Computed values

MACE-MPA-0 (machine-learned potential) predicts that CoSb2 in Pnnm (-2% biaxial strain in the (010) plane) has a ΔE vs. the undeformed cell of 9.617 meV per atom and a mean in-plane stress σ_∥ (positive = tensile) of -3.793 GPa.